First-principles data

amorphous InGaZnO4 quenched at 270 K/ps, Zn atom (bonded to 5 O at 1.92 to 2.30 Å), sample 4, generated by quenching, no defect introduced / r2SCAN with semicore states (remark: such values missed their lab check; a learned potential made the glass) / ⁶⁷Zn NMR quadrupolar coupling parameter C_Q -31.7 MHz